Simulation summary

Crystal & Space group & Case & Method & E_form [eV atom⁻¹] \\
\hline
Ba & Im-3m & - & r2SCAN & 0.00 \\
ZrSiS & P4/nmm & - & r2SCAN & -1.36 \\
AuScSe2 & R-3m & no spin & r²SCAN+rVV10 & -0.96 \\
NiIr2 & P4/mmm & - & r2SCAN & 0.04 \\
(N2O)(Br2) & P21 & - & r²SCAN+rVV10 & 0.07 \\
Ta2WO8 & Pmma & - & r²SCANh & -2.80 \\
AuI2Br & P21/c & - & r²SCAN+D4 & -0.10 \\
MnCl & C2/m & - & r2SCAN & -0.97 \\
HoCrN3 & C2/c & - & PBE & -0.84 \\
YRhSi & P4/nmm & - & r²SCAN+rVV10 & -1.07 \\
Co2FeO3F & Ima2 & - & r²SCAN+U+rVV10 & -1.60 \\
LiAgIn2Se4 & I-4 & - & r²SCAN+rVV10 & -0.76 \\